DFT results

When SrNi$_{2}$F$_{8}$ [#97] is calculated with r2SCAN meta-GGA, the calculated lowest unoccupied minus highest occupied band energy on the Brillouin-zone sampling grid (can exceed the band gap, 0 if smaller than 0.1 eV) is 1.63 eV.
We ran r2SCAN meta-GGA on Ni$_{3}$Ga$_{4}$O$_{6}$F$_{6}$ [#217] and found that its calculated lowest unoccupied minus highest occupied band energy on the Brillouin-zone sampling grid (can exceed the band gap, 0 if smaller than 0.1 eV) is 0.00 eV.
We ran PBE+U on Mn$_{2}$NiO$_{2}$F$_{5}$ [#2] and found that its calculated lowest unoccupied minus highest occupied band energy on the Brillouin-zone sampling grid (can exceed the band gap, 0 if smaller than 0.1 eV) is 1.26 eV.
We ran PBE+U on Tb$_{2}$Gd$_{2}$Fe$_{3}$C$_{6}$ [#166] (remark: 4f levels left out) and found that its calculated lowest unoccupied minus highest occupied band energy on the Brillouin-zone sampling grid (can exceed the band gap, 0 if smaller than 0.1 eV) is 0.00 eV.
When CaNi$_{3}$Sn$_{4}$O$_{12}$ [#204] is calculated with r2SCAN meta-GGA, the calculated lowest unoccupied minus highest occupied band energy on the Brillouin-zone sampling grid (can exceed the band gap, 0 if smaller than 0.1 eV) is 1.17 eV.
When Li2Mn2SnO6 [Cmce] is calculated with PBE+U, the calculated lowest unoccupied minus highest occupied band energy on the Brillouin-zone sampling grid (can exceed the band gap, 0 if smaller than 0.1 eV) is 2.23 eV.
We ran DFT (PBE) on LuMn$_{4}$FeAl$_{7}$ [#44] and found that its calculated lowest unoccupied minus highest occupied band energy on the Brillouin-zone sampling grid (can exceed the band gap, 0 if smaller than 0.1 eV) is 0.00 eV.
We ran DFT (PBE) on Ba$_{3}$ErVS$_{6}$ [#167] (remark: 4f levels left out) and found that its calculated lowest unoccupied minus highest occupied band energy on the Brillouin-zone sampling grid (can exceed the band gap, 0 if smaller than 0.1 eV) is 0.00 eV.
We ran PBE+U on K$_{4}$Na$_{5}$Fe$_{3}$F$_{18}$ [#164] and found that its calculated lowest unoccupied minus highest occupied band energy on the Brillouin-zone sampling grid (can exceed the band gap, 0 if smaller than 0.1 eV) is 3.56 eV.
We ran PBE+U on LiEuGe$_{2}$ [#62] and found that its calculated lowest unoccupied minus highest occupied band energy on the Brillouin-zone sampling grid (can exceed the band gap, 0 if smaller than 0.1 eV) is 0.00 eV.
When Li$_{6}$TiFe$_{5}$O$_{12}$ [#5] is calculated with r2SCAN meta-GGA, the calculated lowest unoccupied minus highest occupied band energy on the Brillouin-zone sampling grid (can exceed the band gap, 0 if smaller than 0.1 eV) is 0.00 eV.
When CsK$_{2}$NiF$_{6}$ [#2] is calculated with r2SCAN meta-GGA, the calculated lowest unoccupied minus highest occupied band energy on the Brillouin-zone sampling grid (can exceed the band gap, 0 if smaller than 0.1 eV) is 0.64 eV.
When Sr2Ca2Cr3O10 [I4/mmm] is calculated with PBE+U, the calculated lowest unoccupied minus highest occupied band energy on the Brillouin-zone sampling grid (can exceed the band gap, 0 if smaller than 0.1 eV) is 0.62 eV.
When Hf$_{2}$Ni$_{21}$C$_{6}$ [#225] is calculated with DFT (PBE), the calculated lowest unoccupied minus highest occupied band energy on the Brillouin-zone sampling grid (can exceed the band gap, 0 if smaller than 0.1 eV) is 0.00 eV.
We ran r2SCAN meta-GGA on CdZnCr$_{3}$O$_{8}$ [#186] and found that its calculated lowest unoccupied minus highest occupied band energy on the Brillouin-zone sampling grid (can exceed the band gap, 0 if smaller than 0.1 eV) is 0.21 eV.
When Cu$_{3}$Co$_{5}$O$_{8}$ [#12] is calculated with r2SCAN meta-GGA, the calculated lowest unoccupied minus highest occupied band energy on the Brillouin-zone sampling grid (can exceed the band gap, 0 if smaller than 0.1 eV) is 0.49 eV.
When Co$_{2}$IrMoO$_{8}$ [#12] is calculated with PBE+U, the calculated lowest unoccupied minus highest occupied band energy on the Brillouin-zone sampling grid (can exceed the band gap, 0 if smaller than 0.1 eV) is 0.25 eV.
When NaMnHf$_{2}$F$_{11}$ [#12] is calculated with r2SCAN meta-GGA, the calculated lowest unoccupied minus highest occupied band energy on the Brillouin-zone sampling grid (can exceed the band gap, 0 if smaller than 0.1 eV) is 4.36 eV.
We ran r2SCAN meta-GGA on Cs$_{2}$Fe$_{3}$SnF$_{12}$ [#166] and found that its calculated lowest unoccupied minus highest occupied band energy on the Brillouin-zone sampling grid (can exceed the band gap, 0 if smaller than 0.1 eV) is 0.22 eV.
We ran PBE+U on CaSb$_{2}$VO$_{6}$ [#146] and found that its calculated lowest unoccupied minus highest occupied band energy on the Brillouin-zone sampling grid (can exceed the band gap, 0 if smaller than 0.1 eV) is 1.31 eV.
We ran r2SCAN meta-GGA on BaCr$_{2}$As$_{2}$O$_{8}$ [#1] and found that its calculated lowest unoccupied minus highest occupied band energy on the Brillouin-zone sampling grid (can exceed the band gap, 0 if smaller than 0.1 eV) is 1.20 eV.
We ran PBE+U on LiEu$_{2}$Ga$_{7}$ [#115] and found that its calculated lowest unoccupied minus highest occupied band energy on the Brillouin-zone sampling grid (can exceed the band gap, 0 if smaller than 0.1 eV) is 0.00 eV.
We ran PBE+U on DyEu$_{2}$Fe$_{6}$Sn$_{5}$ [#71] (remark: 4f levels left out) and found that its calculated lowest unoccupied minus highest occupied band energy on the Brillouin-zone sampling grid (can exceed the band gap, 0 if smaller than 0.1 eV) is 0.00 eV.
When Pt3CoO4 [Cc] is calculated with r2SCAN meta-GGA, the calculated lowest unoccupied minus highest occupied band energy on the Brillouin-zone sampling grid (can exceed the band gap, 0 if smaller than 0.1 eV) is 0.00 eV.
When Ba5Cr2V3O14 [P1] is calculated with r2SCAN meta-GGA, the calculated lowest unoccupied minus highest occupied band energy on the Brillouin-zone sampling grid (can exceed the band gap, 0 if smaller than 0.1 eV) is 0.42 eV.